Computed values

formula	symmetry	system	theory	remark	initial-state contribution to the Te 3d core-level shift relative to substitutional Te on the Si site in charge state +2 [eV]
diamond cubic Si	#227	pair made of Ge at a substitutional site and Te at a substitutional site, charge 0, atom: Te with 3 Si at 2.63 to 2.66 Å and 1 Ge at 2.76 Å, part of the defect	r²SCAN ΔSCF	such values missed their lab check, which had only other elements; one k-point can split like atoms by about 0.3 eV	-1.11